Simulation summary

At the WC level, Cs4Rb4ZnHgBi4 (C2/m) (at 0.5 GPa) (remark: doubtful) shows a hole mass (harmonic mean over directions) of 1.106 m_e.